{"formula": "fluorinated (1̄11) facet of m-HfO₂ (θ_F = 18.3 nm⁻²)", "case": "surface F atom (bonded to 2 Hf; 0.9 Å below the surface's top heavy atom; one of 9 alike)", "xc": "PBEsol ΔSCF on r2SCAN+rVV10 geometries", "remark": "its lab check passed, but had no case like this; the surface is metastable, as it has a lower form", "F 1s core ionization energy (vacuum-level reference, calibrated using one measured peak) [eV]": 692.08}